Calculated properties

amorphous mixed oxide of indium, gallium and zinc in the atomic proportions 1:1:2, 36 Zn atoms, quenched sample no. 5, free of defects by DFT-r2SCAN (remark: not checked against measurements; a learned potential made the glass) → mean initial-state 1s binding energy of the 31 Zn atoms bound to 4 O minus that of all Zn atoms -0.01 eV, mean initial-state 1s binding energy of the 4 Zn atoms bound to 5 O minus that of all Zn atoms -0.04 eV
InGaZnO4 quenched into the amorphous state at 270 K ps⁻¹, 24 Zn atoms, quenched sample no. 8, free of defects by DFT-r2SCAN (remark: not checked against measurements; a learned potential made the glass) → mean initial-state 1s binding energy of the 19 Zn atoms bound to 4 O minus that of all Zn atoms 0.02 eV, mean initial-state 1s binding energy of the 4 Zn atoms bound to 5 O minus that of all Zn atoms -0.17 eV
amorphous mixed oxide of indium, gallium and zinc in the atomic proportions 4:1:1, 12 Zn atoms, quenched sample no. 3, free of defects by DFT-r2SCAN (remark: not checked against measurements; a learned potential made the glass) → mean initial-state 1s binding energy of the 9 Zn atoms bound to 4 O minus that of all Zn atoms 0.01 eV, mean initial-state 1s binding energy of the 3 Zn atoms bound to 5 O minus that of all Zn atoms -0.03 eV
amorphous mixed oxide of indium, gallium and zinc in the atomic proportions 2:1:2, 28 Zn atoms, quenched sample no. 1, free of defects by DFT-r2SCAN (remark: not checked against measurements; a learned potential made the glass) → mean initial-state 1s binding energy of the 21 Zn atoms bound to 4 O minus that of all Zn atoms 0.04 eV, mean initial-state 1s binding energy of the 6 Zn atoms bound to 5 O minus that of all Zn atoms -0.17 eV
amorphous oxide of Ga and Zn in the atomic ratio 1:5, 60 Zn atoms, quenched sample no. 2, free of defects by DFT-r2SCAN (remark: not checked against measurements; a learned potential made the glass) → mean initial-state 1s binding energy of the 4 Zn atoms bound to 3 O minus that of all Zn atoms 0.89 eV, mean initial-state 1s binding energy of the 50 Zn atoms bound to 4 O minus that of all Zn atoms -0.05 eV, mean initial-state 1s binding energy of the 6 Zn atoms bound to 5 O minus that of all Zn atoms -0.16 eV
amorphous mixed oxide of indium, gallium and zinc in the atomic proportions 1:4:1, 12 Zn atoms, quenched sample no. 1, free of defects by DFT-r2SCAN (remark: not checked against measurements; a learned potential made the glass) → mean initial-state 1s binding energy of the 9 Zn atoms bound to 4 O minus that of all Zn atoms -0.04 eV, mean initial-state 1s binding energy of the 3 Zn atoms bound to 5 O minus that of all Zn atoms 0.12 eV
amorphous mixed oxide of indium, gallium and zinc in the atomic proportions 1:2:1, 18 Zn atoms, quenched sample no. 4, free of defects by DFT-r2SCAN (remark: not checked against measurements; a learned potential made the glass) → mean initial-state 1s binding energy of the 17 Zn atoms bound to 4 O minus that of all Zn atoms 0.03 eV